First-principles data

Pb3MgO [Pm-3m] by HSE => formation energy -0.19 eV/atom